| Formula | Case | Method | Remark | Ta 4f7/2 CLS relative to the substrate component [eV] | Ta 4f7/2 XPS shift due to initial-state effects, measured from the substrate's own peak [eV] | Ta 4f7/2 XPS shift due to final-state effects, measured from the substrate's own peak [eV] |
|---|---|---|---|---|---|---|
| clean (100) facet of the cubic polymorph of TaN (distorted structure) | surface Ta atom (bonded to 5 N, and to N of the adsorbate; 0.6 Å below the adsorbate-free surface's top heavy atom; one of 2 alike) beside intact adsorbed SiH2(NEt2)2, coverage 0.65 per nm² | r2SCAN ΔSCF on r2SCAN+rVV10 geometries | its lab check passed, but had no case like this; the thin slab distorts; the surface is metastable, as it has a lower form; the slab is probably too thin, so it may be 0.4 eV off | -0.19 | -0.29 | 0.10 |